Calculated properties

Compound, Symmetry, Case, Theory, Computed band gap [eV]
Rh8Co, I4/mmm, at 4 GPa, DFT (r2SCAN), 0.00